DFT results

- monoclinic Cd3Zn3SeSTe4 (Cm, #8): PBEsol hole mass (harmonic mean over directions) 0.163 m_e